Task: estimate the PBEsol result for Cl diffusion along the Σ3 (110) twist grain boundary in bcc Mo (remark: the same calculation in r2SCAN missed its lab check).
Answer: E$_m$ of the substitutional Cl–Mo vacancy pair along [1$\bar{1}$2] 1.73 eV, E$_m$ of the substitutional Cl–Mo vacancy pair along [1$\bar{1}$$\bar{1}$] 1.41 eV, barrier to chlorine migration by an interstitial or interstitialcy mechanism along [1$\bar{1}$2] 1.28 eV and barrier to chlorine migration by an interstitial or interstitialcy mechanism along [1$\bar{1}$$\bar{1}$] 1.33 eV